Calculated properties

TiTaN2 [I41/amd], F migration by the interstitial mechanism, at the highest saddle for diffusion in three dimensions, F next to 1 Ti and 1 Ta and 2 N, host N displaced off the lattice sites by r²SCAN (remark: the real crystal is probably full of vacancies, unlike this ideal one) => minimum F-Ti distance 1.85 Å, minimum F-Ta distance 1.98 Å, minimum F-N distance 2.02 Å, F offset from the closest perfect-lattice N position (a vacancy) 1.28 Å, F jump distance 2.19 Å